First-principles data

Compound & Symmetry & Case & Theory & Remark & Result \\
\hline
Cl on O's site in amorphous In-Ga oxide (In:Ga = 1:5) & - & charge +1, as a chloride ion, with Cl bonded to Ga at 2.19 Å, Ga at 2.37 Å, Ga at 2.63 Å & r²SCAN & a learned potential made the glass & highest harmonic vibrational frequency of the defect atoms (host fixed) 354 1/cm; q$_{Bader}$ of that Cl -0.59 e \\
Sn(GeH$_{3}$)Cl$_{2}$ + Cl⁺ + 2e⁻ channel in the electron ionization of gas-phase Sn(GeH$_{3}$)Cl$_{3}$ & - & - & CCSD(T)//ωB97X-D3(BJ) & not checked against measurements & thermochemical reaction threshold ΔE(0 K) 16.61 eV \\
wurtzite AlN & - & (B$_{Al}$ + Y$_{Al}$) complex, charge +1, Cs symmetry, local vibrational mode: the 2nd highest of 2 & RPBE at r2SCAN's lattice & - & harmonic vibrational frequency 974 1/cm \\
single Br atom on free-standing graphene with a divacancy whose 4 edge carbons are substituted by N & - & at the transition state for passing through & r2SCAN+rVV10 & - & harmonic wavenumber ν̃ of the highest-frequency guest mode (rigid membrane) 281 1/cm; 2nd highest guest harmonic frequency in the rigid-sheet approximation 201 1/cm \\
*AlCl$_{3}$ → *AlCl$_{2}$ + *Cl on AlCl*-precovered Ir(111), 4.8 AlCl* nm⁻² & - & 1.03 nm² cell & r2SCAN+rVV10//rev-vdW-DF2 & the same calculation in rev-vdW-DF2 missed its lab check on clean surfaces' barriers & activation energy of the reverse reaction from the separately adsorbed products 0.32 eV; transition-state energy referenced to the vapour-phase reactant -2.02 eV; transition-state energy relative to that on the clean surface, both referenced to the gas phase 0.13 eV \\
(2×1) dimer reconstruction of silicon (100) bearing one chemisorbed hydrogen atom on each dimer atom & - & reaction Si-H* + InEt3 → Si-InEt2* + C2H6 (ligand exchange on a hydrogen-ended surface), 1.18 nm² cell & transition-state theory on HSE06-D3(BJ)//r2SCAN+rVV10 with a ωB97M-V cluster correction & not checked against measurements & decadic logarithm of the unimolecular rate constant (s⁻¹) for reaction of the adsorbed complex at 100 °C -3.6; decadic logarithm of the unimolecular rate constant (s⁻¹) for reaction of the adsorbed complex at 200 °C -0.2; decadic logarithm of the unimolecular rate constant (s⁻¹) for reaction of the adsorbed complex at 300 °C 2.0; decadic logarithm of the unimolecular rate constant (s⁻¹) for reaction of the adsorbed complex at 400 °C 3.5 \\
am-Ga$_{2}$O$_{3}$ & - & O atom (bonded to 3 Ga; 2.68 Å from the defect) at an O vacancy holding two H (charge 0; as two H on metals; the missing O was bonded to 3 Ga; nearest metals Ga at 1.8 Å, Ga at 1.9 Å, Ga at 2.0 Å, Ga at 2.8 Å and Ga at 3.2 Å) & r²SCAN & such values missed their lab check; a learned potential made the glass & C_Q(¹⁷O) 4.56 MHz; η$_{Q}$ 0.38 \\
reaction of SiI(CH$_{3}$)$_{2}$(N(CH$_{3}$)$_{2}$) with HI in the gas phase to give SiI$_{2}$(CH$_{3}$)(N(CH$_{3}$)$_{2}$) and CH$_{4}$ & - & - & ωB97M-V//ωB97X-D3(BJ) & - & enthalpy of reaction at 298 K -73.5 kJ mol⁻¹; reaction free energy ΔG at 100 °C and 1 bar -72.4 kJ mol⁻¹; reaction free energy ΔG at 200 °C and 1 bar -71.6 kJ mol⁻¹; reaction free energy ΔG at 300 °C and 1 bar -70.6 kJ mol⁻¹; reaction free energy ΔG at 400 °C and 1 bar -69.4 kJ mol⁻¹ \\
S in place of one Al atom in the top plane of the Al-terminated NiAl(100) surface & - & - & rev-vdW-DF2 & this method missed its lab check on pure metals; the clean slab may be magnetic; metastable, as the impurity lies over 1 eV lower away from the site & substitution energy of S for Al (S referenced to gas-phase H$_{2}$S minus H$_{2}$, Al to solid Al) 0.05 eV \\
clean MgO(100) slab & - & surface Mg atom (bonded to 4 O, and to 2 F of the adsorbate; level with the adsorbate-free surface's top heavy atom) beside the adsorbed product of the step WF6 → WF5* + F*, coverage 0.71 per nm² & r2SCAN ΔSCF on r2SCAN+rVV10 geometries & its lab check passed, but had no case like this; its calibration, in a metal, may not carry over; the product may have lower forms & Mg 2p3/2 BE (vs. E$_{vac}$ of the adsorbate-free surface, one-point calibration to experiment) 53.78 eV \\
O-site N near the a-SiO$_{2}$/a-InGaZnO$_{4}$ interface & - & 3.0 Å into the amorphous InGaZnO4 from interface 1, at a site bonded to 1 Ga + 1 In + 2 Zn, Fermi level at the VBM of amorphous InGaZnO4, against N2 molecules and O2 molecules & HISS & one site in one model; includes a wider rearrangement of the stack; an unsure charge correction; its depth differs with its charge; not checked against measurements & defect formation energy in charge state +3 -2.71 eV \\
hafnon (HfSiO$_{4}$) & - & Er$_{Hf}$ defect, in the growth that favours it most, with chemical potentials relative to the elements of -8.44 eV for Er and -9.45 eV for Hf & r2SCAN with HSE06 band edges & the guest's 4f shell is frozen; not checked against measurements & formation energy E$_{f}$ of the defect with charge +1 for a Fermi level at the top of the valence band 2.46 eV; formation energy E$_{f}$ of the defect with charge -1 for a Fermi level at the top of the valence band 2.98 eV; defect formation enthalpy with the Fermi energy at midgap -0.65 eV \\
a-Al$_{2}$O$_{3}$/a-SiO$_{2}$ stack & - & O atom (bonded to 3 Si at 1.70 to 1.81 Å; 3.6 Å from the defect's centre; 3.6 Å into the amorphous SiO2 from the interface) at an O vacancy (charge +2; 2.9 Å into the amorphous SiO2 from the interface) in a stack & HSE06 ΔSCF & atoms' shifts narrowly missed their lab check; one small model of the interface & O 1s chemical shift relative to the same atom in the absence of the defect 3.41 eV \\
the second transition state in the aqueous cleavage of the Si-N bond of Si(OH)3-NHSi(OH)3 (a cluster model of silicon nitride) by H3PO4 with H3O⁺ & - & 3 further explicit waters, etchant at 1 mol/L, its parts already together, associative path; at this point: Si-N breaks & B3LYP-D4/C-PCM & - & length of the Si–N bond to the leaving group 2.477 angstrom; magnitude of the imaginary vibrational frequency 122 1/cm \\
Bi_2 cluster on the clean TiC(100) surface & - & lowest form found, unreacted with the surface & r2SCAN+rVV10 & this method missed its lab check & E$_{b}$/n relative to isolated adatoms (positive = attractive) 0.54 eV; adatom detachment energy (one atom, final state an isolated adatom) 1.08 eV; per-atom atomization energy of the supported cluster, to free atoms and the bare surface 2.81 eV \\
wurtzite Al$_{0.75}$Y$_{0.25}$N(0001) sandwiched between short-circuited Hf(0001) electrodes & - & 8 cation planes thick, ordered alloy with zigzag chains of the rarer cation, hcp Hf strained to fit the film, single domain & r2SCAN+rVV10 & not checked against measurements; the electrode is strained by up to 5.0%; an interface reacted & polarisation perpendicular to the film for its central atomic structure at E = 0, relative to the h-BN-like layered phase 116.8 μC/cm2; displacement field D in the middle of the film 118.3 μC/cm2; out-of-plane lattice strain in the center of the film relative to bulk under the same in-plane strain 0.1 % \\
a-In–Ga–Zn–O with cation ratio In:Ga:Zn = 1:4:1 & - & O atom (bonded to 2 Ga and 1 Zn; to 3 Ga without the defect; 4.00 Å from the defect) at an O vacancy (charge 0; the missing O was bonded to 1 In, 1 Ga and 1 Zn; nearest metals In at 2.3 Å, Zn at 2.3 Å, Ga at 2.6 Å, Ga at 2.6 Å and Zn at 3.2 Å) & HSE06 on r2SCAN geometries & such values missed their lab check; a learned potential made the glass; it may ionize in a larger cell; includes a lasting rearrangement of the glass & C_Q(¹⁷O) 5.48 MHz \\
rutile SnO$_{2}$ & No. 136 & Zn$_{Sn}$ defect, net spin 1 μB at charge -1 and 0 μB at charge -2 & HISS & such values missed their lab check & E$_{em}$^vert (e⁻ capture, initial q = -1) 0.68 eV; vertical photoionization energy for electron emission from charge state -2 3.49 eV; vertical photoluminescence energy for hole capture at charge -2 0.56 eV; vertical valence-band-to-defect transition energy, initial charge -1 3.37 eV \\
Al(CH$_{3}$)$_{3}$* → Al(CH$_{3}$)$_{2}$* + CH$_{3}$* on the (110) face of CoAl, Al/Co-terminated, with 3.3 CH$_{2}$CHCH$_{2}$ nm⁻² preadsorbed & - & 0.91 nm² cell & optB88-vdW//rev-vdW-DF2 & the same calculation in rev-vdW-DF2 missed its lab check on clean surfaces' barriers; only an estimate, as no saddle converged; DFT didn't follow the whole path; the clean surface's value is doubtful & transition-state energy relative to that on the clean surface, both referenced to the gas phase 0.75 eV \\
intermediate of the gas-phase ligand exchange Co(acac)2 + BCl3 → Co(acac)Cl + BCl2OC(CH3)(CHC(CH3)(O)) & - & quartet, with both the old and the new bonds; acac: acetylacetonate & ωB97X-D3(BJ) & - & relative entropy at 298 K and 1 bar (vs. separated reactants) -169.5 J/(mol K); q$_{Hirshfeld}$ (first reactant fragment) 0.26 e; net unpaired spin population on the atoms from the first reactant 2.94 \\
a-In–Ga–Zn–O with cation ratio In:Ga:Zn = 3:2:1 & - & O atom (bonded to 1 In and 2 Ga; to 2 In and 2 Ga without the defect; 3.05 Å from the defect) at interstitial H (charge +1; as a hydroxyl; nearest metals Ga at 2.4 Å, Zn at 2.5 Å, Ga at 2.8 Å, Zn at 2.9 Å and Ga at 3.1 Å) & r²SCAN & such values missed their lab check; a learned potential made the glass & C_Q(¹⁷O) 5.61 MHz; η$_{Q}$ 0.28 \\
gas-phase dissociative ionization e⁻ + CrO2(NMe2)2 → CrO2(NMe2)⁺ + NMe2 + 2 e⁻ & - & - & PBE0-D3(BJ)//ωB97X-D3(BJ) & not checked against measurements; the double hybrid and the other functionals disagree & thermochemical reaction threshold ΔE(0 K) 11.00 eV \\
bilayer of GaSe-type Ga2SSe (S-Ga-Ga-Se from the bottom) on SnS2 in AbC CbbC stacking & - & sites lettered from the bottom, anions in capitals, strained to a common lattice & HSE06-D3(BJ) on r2SCAN+rVV10 geometries & not checked against measurements & electrostatic potential jump from the vacuum below to the vacuum above 225.4 mV \\
wurtzite GaN & No. 186 & (Cd$_{Ga}$ + Va$_{Ga}$) complex, net spin 1 μB at charge +1 and 0 μB at charge 0 & r²SCAN & the same atoms are lower as another defect; from an extrapolated curve; such barriers missed their lab check, and real ones can be far lower & hole capture barrier E$_{b}$ (classical, CCD, initial charge state q = 0) 0.04 eV \\